compound  space group  case  method  remark  result
tetragonal Rh₂MnAl  P4/mmm, tetragonal  -  PBEsol+DMFT  -  largest long-lived d-shell local moment in the paramagnetic state 3.836 Bohr magnetons; largest instantaneous d-shell magnetic moment 3.961 Bohr magnetons
vacancy-ordered double perovskite Cs₂HfBr₆  -  initially I4/m  r²SCAN+D3(BJ)  without LO-TO splitting  ω_max(Γ) 203 cm⁻¹
rhombohedral Lu₂ZnTiO₆  R3̄, rhombohedral  -  LDA  doubtful  me* 1.92 mₑ
tetragonal Li₂MgZnAs₂  P4̄m2, tetragonal  -  GAM  -  me* 0.08 mₑ
monoclinic Ge₃Si₆C  Cm, monoclinic  +3% axial strain along [001] at fixed cross-section  HSE06  -  calculated direct band gap 0.984 eV; strain energy 11.43 meV/atom; uniaxial tensile stress (negative in compression) 6.373 GPa
ilmenite CdSnO3  R-3  -1.2% biaxial strain in the (10-10) plane  r2SCAN  -  average volume per atom 12.8 Å3/atom
tetragonal MgNdPtGe₂  I4̄m2, tetragonal  -  PET-OMat-S (machine-learned potential)  -  average volume per atom 19.8 Å3/atom
monoclinic Ag₃TiF₇  Cm, monoclinic  keeping the Ag₃HfF₇ lattice  optB86b-vdW  -  calculated E_gap 1.85 eV